B₃Al₂Sb₅ in I4̄m2, #119 (+1% biaxial strain in (001), no Poisson relaxation) was studied in PBE, where its mean distance to the nearest neighbour equals 2.426 Å, its shortest distance from Al to its first shell of neighbours equals 2.637 Å and its longest distance from Al to its first shell of neighbours equals 2.637 Å.

HgZn₃S₃Se in P3m1, #156 was studied in PBEsol, where its energy of formation equals -0.6 eV per atom.

VW₂NbS₈ in Pmm2, #25 (under uniaxial strain of -1% in the [100] direction) was studied in PBE+D3(BJ), where its lattice constant a equals 3.156 Å, its lattice constant b equals 11.95 Å, its lattice constant c equals 5.531 Å, its density equals 6.114 g/cm³, its mean distance to the nearest neighbour equals 2.390 Å and its shortest distance from V to its first shell of neighbours equals 2.357 Å.

Within PBE, A15 Ta₃Sn is found to have a density of states within about 0.2 eV of the Fermi level of 1.122 states/eV per atom.